Calculated properties

Tm2PdGe [No. 11] | r2SCAN | volume: 21.8 Å³/atom
Ca4DyO(BO3)3 [No. 8] | G0W0 from r2SCAN (remark: 4f levels left out) | theoretical band gap by G0W0: 7.43 eV
ScHf2N3 [No. 194] | r2SCAN | volume: 11.7 Å³/atom
inverse spinel NFO [No. 74] | r2SCANh | net moment: 0.29 μB/atom; vs measured: NiFe2O4 (inverse spinel, Fd-3m): saturation moment per atom = 0.329 μB (0 K)